Computed values

| compound | symmetry | case | theory | remark | result | expt. |
|---|---|---|---|---|---|---|
| Pd2AgSn2 | P-3m1, no. 164 | - | PBEsol | - | density of states within about 0.2 eV of the Fermi energy 0.304 states/eV per atom; isotropically averaged Drude plasma energy 5.386 eV; Drude plasma frequency for light polarized in the basal plane 5.483 eV; Drude plasma energy ħω_p along the c axis 5.186 eV; ρ0λ averaged over transport directions 15.15 10⁻¹⁶ Ω m²; basal-plane resistivity scaling figure of merit (ρ0λ) 14.55 10⁻¹⁶ Ω m² | - |
| TaTiW2 | P2/m, no. 10 | - | r2SCAN+SOC | - | density of states within about 0.2 eV of the Fermi energy 1.042 states/eV per atom; mean magnitude of the group velocity on the Fermi surface 3.863 10⁵ m/s | - |
| B2 CoFe | Pm-3m, no. 221 | - | HSE06 | - | density of states within about 0.2 eV of the Fermi energy 0.140 states/eV per atom; degree of spin polarisation around EF 76.72 %; largest atomic spin magnetic moment 3.342 μB | ordered moment = 2.9 μB (for Fe) |
| SrMgSi3 | I-4m2, no. 119 | - | AM05+SOC | - | density of states within about 0.2 eV of the Fermi energy 0.319 states/eV per atom | - |
| Ba2TiS2Te2 | I4/mmm | on the lattice of Ba2ZrS2Te2 | r2SCAN-L | - | density of states within about 0.2 eV of the Fermi energy 0.236 states/eV per atom | - |
| MoAl | Pm-3m, no. 221 | - | MS2 | - | density of states within about 0.2 eV of the Fermi energy 1.374 states/eV per atom; mean magnitude of the group velocity on the Fermi surface 4.365 10⁵ m/s | - |
| Pd3Si2 | R-3m, no. 166 | -2.4% biaxial strain in the (0001) plane | MS2 | - | density of states within about 0.2 eV of the Fermi energy 0.451 states/eV per atom | - |
| HfZr2Cu | P4/mmm, no. 123 | +1.6% biaxial strain in the (001) plane, other dimensions held | r2SCAN | - | density of states within about 0.2 eV of the Fermi energy 0.843 states/eV per atom; mean magnitude of the group velocity on the Fermi surface 2.766 10⁵ m/s; E_strain 7.644 meV/atom; average in-plane stress (tensile positive) 3.644 GPa | - |
| PbGe2Si5 | P3m1, no. 156 | - | MS1 | - | density of states within about 0.2 eV of the Fermi energy 0.172 states/eV per atom | - |
| Y3PTe2 | P-3m1, no. 164 | - | PBEsol+SOC | - | density of states within about 0.2 eV of the Fermi energy 0.471 states/eV per atom | - |
| BaZn2AlSn | I4mm, no. 107 | - | PBEsol | - | density of states within about 0.2 eV of the Fermi energy 0.340 states/eV per atom; VRH shear modulus G 25.38 GPa; Hill Young's modulus EH 65.67 GPa; C11 92.55 GPa; C12 24.39 GPa; C13 39.89 GPa | - |
| Ba2N2Cl | C2/c, no. 15 | - | HSE06 | doubtful: a missing or small moment may come from starting with too little spin, or none | density of states within about 0.2 eV of the Fermi energy 0.139 states/eV per atom | - |
| NbMo2C2 | R-3m, no. 166 | - | OFR2 | - | density of states within about 0.2 eV of the Fermi energy 0.518 states/eV per atom | - |
| Sr2Au3Si | Pmm2, no. 25 | - | r2SCAN | - | density of states within about 0.2 eV of the Fermi energy 0.408 states/eV per atom; isotropically averaged Drude plasma energy 4.214 eV; ρ0λ averaged over transport directions 19.03 10⁻¹⁶ Ω m² | - |
| SrCaRh2Ge2 | P4mm, no. 99 | - | HSE06 | - | density of states within about 0.2 eV of the Fermi energy 0.478 states/eV per atom | - |
| ZrCoZn | Cmcm, no. 63 | +1.6% uniaxial strain along [001] | HSE06 | - | density of states within about 0.2 eV of the Fermi energy 0.426 states/eV per atom; E_strain 1.893 meV/atom; uniaxial stress (tension positive) 2.512 GPa | - |
| Ti3TaZn2 | P-3m1, no. 164 | on the lattice of Ti3TaSn2 | PBEsol | - | density of states within about 0.2 eV of the Fermi energy 1.432 states/eV per atom; isotropically averaged Drude plasma energy 2.734 eV; Drude plasma frequency for light polarized in the basal plane 2.634 eV; Drude plasma energy ħω_p along the c axis 2.925 eV; ρ0λ averaged over transport directions 13.01 10⁻¹⁶ Ω m²; basal-plane resistivity scaling figure of merit (ρ0λ) 14.25 10⁻¹⁶ Ω m² | - |
| Pt2B | Fm-3m, no. 225 | - | rSCAN | - | density of states within about 0.2 eV of the Fermi energy 0.236 states/eV per atom; mean magnitude of the group velocity on the Fermi surface 11.71 10⁵ m/s | - |
| CaPdAl6 | P4/mmm, no. 123 | -2.4% biaxial strain in the (001) plane | r2SCAN | - | density of states within about 0.2 eV of the Fermi energy 0.279 states/eV per atom; average in-plane stress (tensile positive) -2.442 GPa | - |
| 1T-tantalum disulphide | P-3m1, no. 164 | - | LDA | - | density of states within about 0.2 eV of the Fermi energy 0.452 states/eV per atom; mean magnitude of the group velocity on the Fermi surface 5.758 10⁵ m/s | - |
| Pt3Cu2 | R-3m, no. 166 | at 8 GPa | r2SCAN+rVV10 | - | density of states within about 0.2 eV of the Fermi energy 0.738 states/eV per atom | - |
| Pt2CuIn | Pmmm, no. 47 | - | LDA (VWN) | - | density of states within about 0.2 eV of the Fermi energy 0.260 states/eV per atom; mean magnitude of the group velocity on the Fermi surface 8.897 10⁵ m/s | - |
| LiZrSe2 | P-3m1, no. 164 | +0.75% uniaxial strain along [0001] | TM | - | density of states within about 0.2 eV of the Fermi energy 0.394 states/eV per atom; mean magnitude of the group velocity on the Fermi surface 5.297 10⁵ m/s; E_strain 0.253 meV/atom; uniaxial stress (tension positive) 0.662 GPa | - |
| PdAg3 | P6_3/mmc, no. 194 | - | LDA | - | density of states within about 0.2 eV of the Fermi energy 0.272 states/eV per atom; relative energy vs. the Pm-3m polymorph 7.06 meV/atom | - |
| Nb2AgC | P6_3/mmc, no. 194 | - | LDA | - | density of states within about 0.2 eV of the Fermi energy 0.523 states/eV per atom | - |
| PdAuZn | I4mm, no. 107 | - | r2SCAN+SOC | - | density of states within about 0.2 eV of the Fermi energy 0.292 states/eV per atom; mean magnitude of the group velocity on the Fermi surface 8.959 10⁵ m/s | - |
| Sr4As | Pm-3m, no. 221 | on the lattice of Ba4As | HSE06 | doubtful: the average over energy may be far from the value at the Fermi level itself, and can even change the other way | density of states within about 0.2 eV of the Fermi energy 1.100 states/eV per atom | - |
| YTiN2 | R-3m, no. 166 | - | PBEsol | - | density of states within about 0.2 eV of the Fermi energy 0.311 states/eV per atom; mean magnitude of the group velocity on the Fermi surface 6.074 10⁵ m/s; VRH shear modulus G 158.1 GPa; Hill Young's modulus EH 384.2 GPa; C11 406.4 GPa; C12 113.8 GPa | - |
| Ti2PtPd | Cmmm | - | HISS | - | density of states within about 0.2 eV of the Fermi energy 0.812 states/eV per atom; mean magnitude of the group velocity on the Fermi surface 4.339 10⁵ m/s | - |
| WRuCoNi | Pmmm, no. 47 | - | PBEsol+SOC | - | density of states within about 0.2 eV of the Fermi energy 0.699 states/eV per atom; largest atomic spin magnetic moment 0.600 μB; largest absolute orbital contribution to an atom's magnetic moment 0.036 μB | - |
| MgLaAg2Cu2 | P-3m1, no. 164 | on the lattice of MgLaAg2Zn2 | PBEsol | - | density of states within about 0.2 eV of the Fermi energy 0.421 states/eV per atom | - |
| ScAlNAs | R3m | - | HSE06 | - | density of states within about 0.2 eV of the Fermi energy 0.031 states/eV per atom | - |